{"formula": "isolated neutral Ni–Hg atom pair", "case": "lowest-lying state found, measured from the free-atom dissociation limit", "xc": "scalar-relativistic LDA", "remark": "not checked against measurements", "interaction energy at a separation of 1.4 Å [eV]": 27.85, "interaction energy at a separation of 1.5 Å [eV]": 17.02, "interaction energy at a separation of 1.6 Å [eV]": 10.07, "interaction energy at a separation of 1.8 Å [eV]": 2.863, "interaction energy at a separation of 2 Å [eV]": 0.534, "interaction energy at a separation of 2.2 Å [eV]": -0.769}